Sr₂FeWO₆ in P-1, no. 2
functional: r2SCAN+U
shortest W–O bond length: 1.89 Å
shortest Fe–O bond length: 2.04 Å
shortest Sr–O bond length: 2.53 Å

Cr₂Ni₉Sb in P4/mmm, no. 123
functional: DFT-r2SCAN
shortest Cr–Ni bond length: 2.48 Å
minimum Ni–Ni interatomic distance: 2.49 Å
shortest Ni–Sb bond length: 2.54 Å

Nb₄NiRh₄ in I4/mmm, no. 139
functional: DFT-r2SCAN
shortest Nb–Ni bond length: 2.67 Å
shortest Nb–Rh bond length: 2.67 Å

Rb₂VF₅ in P4/mmm, no. 123
functional: r2SCAN+U
shortest V–F bond length: 1.91 Å
shortest Rb–F bond length: 2.97 Å

Hf₁₀AgSb₅ in I422, no. 97
functional: DFT-r2SCAN
shortest Ag–Sb bond length: 2.80 Å
minimum Hf–Hf interatomic distance: 2.80 Å
shortest Hf–Sb bond length: 2.92 Å

Zr₂Nb₄C₃Sb₃ in C2/c, no. 15
functional: DFT-r2SCAN
shortest Nb–C bond length: 2.23 Å
shortest Zr–C bond length: 2.32 Å
shortest Zr–Sb bond length: 2.92 Å

ZnBr2·2H2O in Immm
functional: r2SCAN+rVV10
shortest O–H bond length: 0.97 Å
shortest Zn–O bond length: 2.07 Å
shortest H–Br bond length: 2.36 Å
shortest Zn–Br bond length: 2.39 Å

Sc₂MnGe₂ in C2/m, no. 12
functional: DFT-r2SCAN
shortest Mn–Ge bond length: 2.43 Å
minimum Ge–Ge interatomic distance: 2.54 Å
shortest Sc–Ge bond length: 2.79 Å

CsSrAg₂Te₄ in I4mm, no. 107
functional: r2SCAN+rVV10
shortest Ag–Te bond length: 2.81 Å
minimum Te–Te interatomic distance: 3.18 Å
shortest Sr–Te bond length: 3.37 Å
shortest Cs–Te bond length: 3.74 Å

Rb₆Ge₂O₇ in P2₁/c, no. 14
functional: DFT-r2SCAN
shortest Ge–O bond length: 1.75 Å
shortest Rb–O bond length: 2.77 Å

HfRhPtCu in Pmmm, no. 47
functional: DFT-r2SCAN
shortest Hf–Rh bond length: 2.70 Å
shortest Pt–Cu bond length: 2.70 Å

PbAlBrCl₄ in C2/m, no. 12
functional: r2SCAN+rVV10
shortest Al–Cl bond length: 2.15 Å
shortest Pb–Br bond length: 2.82 Å

Ac₂AgO₄ in I4/mmm, no. 139
functional: DFT-r2SCAN
shortest Ag–O bond length: 2.12 Å
shortest Ac–O bond length: 2.49 Å

Ti₃CPN in P-3m1, no. 164
functional: DFT-r2SCAN
shortest Ti–N bond length: 2.10 Å
shortest Ti–C bond length: 2.12 Å
shortest Ti–P bond length: 2.49 Å

AgGa₅Se₈ in C2, no. 5
functional: DFT-r2SCAN
shortest Ga–Se bond length: 2.36 Å
shortest Ag–Se bond length: 2.59 Å

Ti2Au3Zn3 in R3m
functional: DFT-r2SCAN
shortest Au–Zn bond length: 2.65 Å
shortest Ti–Au bond length: 2.66 Å
minimum Zn–Zn interatomic distance: 2.73 Å

Sc₄IrPt₂ in R-3m, no. 166
functional: DFT-r2SCAN
shortest Sc–Pt bond length: 2.78 Å
shortest Sc–Ir bond length: 2.80 Å

Sr₄Nb₃MoO₁₂ in Im-3m, no. 229
functional: r2SCAN+U
shortest Nb–O bond length: 1.97 Å
shortest Mo–O bond length: 2.07 Å
shortest Sr–O bond length: 2.86 Å

C₁₈H₄F₁₀N₂O in P1, no. 1
functional: r2SCAN+rVV10
shortest C–H bond length: 1.08 Å
shortest C–N bond length: 1.29 Å
shortest C–F bond length: 1.32 Å
shortest C–O bond length: 1.36 Å

Hf3Co2Pd in P4/mmm
functional: DFT-r2SCAN
shortest Hf–Co bond length: 2.75 Å
shortest Hf–Pd bond length: 2.87 Å

RbNa₂AlH₆ in R3, no. 146
functional: DFT-r2SCAN
shortest Al–H bond length: 1.76 Å
shortest Na–H bond length: 2.18 Å
shortest Rb–H bond length: 2.61 Å

bradleyite (Na₃Mg(CO₃)(PO₄))
functional: DFT-r2SCAN
shortest C–O bond length: 1.28 Å
shortest P–O bond length: 1.53 Å
shortest Mg–O bond length: 2.01 Å
shortest Na–O bond length: 2.30 Å

SrPd₄Zn₆ in P-6m2, no. 187
functional: DFT-r2SCAN
shortest Pd–Zn bond length: 2.55 Å
shortest Sr–Pd bond length: 3.27 Å

Mg3HfCu8 in P3m1
functional: DFT-r2SCAN
minimum Cu–Cu interatomic distance: 2.43 Å
shortest Mg–Cu bond length: 2.82 Å
shortest Hf–Cu bond length: 2.87 Å

Sr₂SnGe₂ in Cmmm, no. 65
functional: DFT-r2SCAN
minimum Ge–Ge interatomic distance: 2.51 Å
shortest Sn–Ge bond length: 3.00 Å
shortest Sr–Ge bond length: 3.27 Å

C₇H₁₃O₈N in P1, no. 1
functional: r2SCAN+rVV10
shortest H–O bond length: 0.97 Å
shortest H–N bond length: 1.03 Å
shortest C–H bond length: 1.08 Å
shortest C–O bond length: 1.22 Å

Cs₂P₃ in Fddd, no. 70
functional: r2SCAN+rVV10
minimum P–P interatomic distance: 2.15 Å
shortest Cs–P bond length: 3.55 Å

BaCa2LaPd in P4/mmm
functional: DFT-r2SCAN
shortest La–Pd bond length: 2.81 Å
shortest Ca–Pd bond length: 2.97 Å
shortest Ba–Ca bond length: 4.09 Å

NaNiTc₂O₈ in C2/m, no. 12
functional: r2SCAN+U
shortest Tc–O bond length: 1.70 Å
shortest Ni–O bond length: 2.01 Å
shortest Na–O bond length: 2.36 Å

Ge₂AsS₂ in C2/m, no. 12
functional: r2SCAN+rVV10
shortest Ge–S bond length: 2.31 Å
minimum As–As interatomic distance: 2.42 Å

Zr₂VNi₉ in P4/mmm, no. 123
functional: DFT-r2SCAN
minimum Ni–Ni interatomic distance: 2.50 Å
shortest V–Ni bond length: 2.50 Å
shortest Zr–Ni bond length: 2.59 Å

K₃SmAs₂S₈ in C2/c, no. 15
functional: r2SCAN+rVV10
shortest As–S bond length: 2.13 Å
shortest Sm–S bond length: 2.82 Å
shortest K–S bond length: 3.12 Å